Compound; Space group; Case; Method; Remark; Electron affinity [eV]
TiCs₂ClBr₅ (100) surface; I4mm; d_slab = 14.9 Å; DFT-LDA; -; 5.10
ordered Ba₀.₂₅Ca₀.₇₅Se (110) surface; P4/mmm; d_slab = 12.2 Å; HSEsol; -; 2.08
orthorhombic BeSiN₂ (010) surface; -; d_slab = 5.7 Å; DFT (PBEsol); -; 2.72
PbCoO₆At (11-20) surface; P312; d_slab = 5.2 Å; HSE06 hybrid DFT; -; 5.42
CdPb₂SeTe₂ (110) surface; C2/m; d_slab = 8.3 Å; HISS; -; 3.36
CdPb₂Se₂Te (010) surface; Immm; d_slab = 6.1 Å; MS-B86bl; -; 3.65
PtSr₂H₆ (110) surface; Cmce; d_slab = 10.2 Å; r2SCAN meta-GGA; -; 1.76
In₃P₂Sb (110) surface; Cmc2₁; d_slab = 4.2 Å; r2SCAN meta-GGA; -; 3.42
CsIF (110) surface; I4/mmm; d_slab = 6.2 Å; PBEsol+D3; -; 2.89
AgYS₂; -; (001)-oriented film, approximately 12 Å thick, indexed in the unit cell of the ordered structure; HISS; -; 3.13
AgBaF₅ (001) surface; P-1; d_slab = 7.6 Å; r²SCAN+D3(BJ)-ATM; -; 6.80
Cu₂RbFrTe₂ (010) surface; Cm; d_slab = 4.3 Å; DFT (PBEsol); -; 2.67
BiSc₂SbTe₆; Cm; 2D form, number of layers: 1; r²SCAN+rVV10; doubtful; 4.41
Al₃GaBAs₅ (010) surface; Imm2; d_slab = 7.7 Å; HSE06 hybrid DFT; -; 4.23
ordered Mg₀.₅Cd₀.₅Se₀.₇₅Te₀.₂₅ (11-20) surface; R3m; d_slab = 6.5 Å; r²SCAN+D3(BJ)-ATM; -; 3.53
ordered Cd₀.₂Zn₀.₈Te (010) surface; Cm; d_slab = 6.5 Å; r²SCAN+D4; -; 3.53
Bi₂MgO₄ (010) surface; C2/m; d_slab = 6.7 Å; DFT (PBEsol); -; 3.17
LuScS2Br2; Pmm2; sheet, 2 layers; HSE06+D3(BJ); doubtful; 4.18
YS₂ (010) surface; C2/m; d_slab = 8.5 Å; r2SCAN meta-GGA; -; 3.01
ZrSnBr₆ (11-20) surface; R-3; d_slab = 10.2 Å; r2SCAN meta-GGA; -; 4.56
SrNaAs (110) surface; F-43m; d_slab = 7.6 Å; SOGGA; -; 2.88
Rb2CrCl4; I4/mmm; (100) surface, 5.0 Å film; r2SCAN meta-GGA; -; 3.54
CsAsF4; C2; (100) surface, 7.6 Å film; r2SCAN meta-GGA; -; 1.82
ordered ZnS₀.₅Te₀.₅ (11-20) surface; R3m; d_slab = 4.0 Å; DFT (PBEsol); -; 3.08
YAl3O6; -; (100) film, about 10 Å thick (on the ordered crystal's own axes), with Lu for the outermost Al; MS1; -; 1.23
Ag4SiSe4; Cm; (010) surface, 4.4 Å film; HISS; -; 5.77
PtCs₂F₆ (110) surface; Fm-3m; d_slab = 12.7 Å; vdW-DF-C09; -; 4.05
ordered PbS₀.₂Se₀.₆Te₀.₂ (100) surface; I4mm; d_slab = 6.5 Å; DFT (PBEsol); -; 4.08
PtSSe; Cm; 2D form, N = 2 layers; r2SCAN meta-GGA; doubtful; 4.79
ordered Hg₀.₂₅Zn₀.₇₅Se (11-20) surface; P3m1; d_slab = 4.1 Å; HISS; -; 3.27
YHBrI; -; neutral Y vacancy (V_Y) in a sheet, 36 atoms/cell; HSE06 hybrid DFT; doubtful; 5.00
GaAuBrI₃; P1; 2D form, number of layers: 1; TASK; doubtful; 3.37